Simulation summary

1. orthorhombic ordered Ge₀.₂₅Si₀.₇₅O₂ (space group Immm), +6.75% shear strain between [010] and [100]: PET-OMat-S (machine-learned potential) lowest optical phonon at the zone centre (negative if imaginary) 180.6 cm⁻¹
2. orthorhombic barium tin zirconium oxide Ba₄SnZr₅O₁₅ (space group Cmmm): GGA-PBE (remark: doubtful) hole mass (harmonic mean over directions) 1.374 m_e
3. In5GaS6, sheet: r²SCAN (remark: doubtful) ionization potential 6.47 eV
4. rhombohedral PtGaAl intermetallic (space group R-3m), on the lattice of AuGaAl: GGA-PBEsol density of states within about 0.2 eV of the Fermi level 0.394 states/eV per atom